{"compound": "monoclinic HfO2", "system": "H-C pair (H_i–C_O), on the O site with 3 Hf neighbours at a mean 2.08 Å, net spin 0 μB at charge +3 and 1 μB at charge +2, in a metastable form at charge +3", "method": "HISS", "remark": "it has rearranged away from the named sites; one charge is never the lowest (negative U); one vibration describes it poorly; the host also self-traps holes; such values missed their lab check", "emission bandwidth at 0 K for hole capture by a center of charge +2 [eV]": 0.42}
{"compound": "4H-SiC", "space_group": "P63mc", "system": "interstitial Si, net spin 1 μB at charge +3 and 0 μB at charge +2", "method": "HISS", "remark": "one charge is never the lowest (negative U); such values missed their lab check", "emission FWHM at 0 K for electron capture in charge state +3 [eV]": 0.41, "emission bandwidth at 0 K for hole capture by a center of charge +2 [eV]": 0.45}